DFT results

ordered TiSe0.5S0.5(100) slab [Imm2], 6.7 Å film by DFT-PBE → average nearest-neighbor distance 2.467 Å, distance between the top and bottom atomic planes of the slab 5.796 Å, separation of the closest pair of atoms 2.411 Å